Calculated properties

* interstitial N at the coincidence interface of Al-terminated θ-CuAl2(001) with TiN(001), solute coverage 1 atom per 0.72 nm², 1:4 coincidence cell, 0° rotation, TiN strained 0.3% and 0.3%: r2SCAN meta-GGA (remark: not checked against measurements; an idealized interface, with no sites tried inside the TiN) free-surface segregation energy from an interstitial site in bulk CuAl2 (negative if bound) (solute on the TiN fracture surface) 2.47 eV